First-principles data

Compound & Symmetry & Functional & Calculated bandgap energy [eV] & experiment \\
\hline
CoScTe & F-43m & hybrid DFT (HSE06) & 1.3 & - \\
orthorhombic Cs$_{2}$HfP$_{2}$ & Ibam & hybrid DFT (HSE06) & 1.4 & - \\
Ba3Sc2O5Cl2 & I4/mmm & hybrid DFT (HSE06) & 5.2 & - \\
rhombohedral Cu$_{5}$LiSi$_{2}$ & R$\bar{3}$m & DFT (r2SCAN) & 0.0 & - \\
rhombohedral Ni$_{3}$Pt & R$\bar{3}$m & DFT (r2SCAN) & 0.0 & - \\
double perovskite strontium yttrium ruthenate & - & hybrid DFT (HSE06) & 2.4 & - \\
tetragonal Cs$_{4}$Si$_{5}$ & I4 & hybrid DFT (HSE06) & 1.5 & - \\
tetragonal CsCuK$_{2}$O$_{2}$ & P4$_{2}$/m & hybrid DFT (HSE06) & 3.0 & - \\
tetragonal Au$_{2}$NaSe$_{4}$Ta & P$\bar{4}$2m & hybrid DFT (HSE06) & 1.6 & - \\
tetragonal CaO$_{4}$SrV & P4/nmm & r2SCAN+U & 0.8 & - \\
hexagonal La$_{7}$Rh$_{3}$ & P6$_{3}$mc & DFT (r2SCAN) & 0.0 & band gap = 0 eV (D10_2, a metal, no gap) \\
orthorhombic BeH$_{4}$Mg & C222$_{1}$ & r2SCANh & 5.9 & - \\
hexagonal Cl$_{3}$Co$_{2}$H & P6$_{3}$22 & r2SCAN+U & 3.4 & - \\
cubic CsF$_{6}$PdTl & F$\bar{4}$3m & hybrid DFT (HSE06) & 3.5 & - \\
trigonal CuHfS$_{4}$Sc & P3m1 & hybrid DFT (HSE06) & 0.2 & - \\
monoclinic F$_{6}$FeNi & P2$_{1}$/c & r2SCAN+U & 0.9 & - \\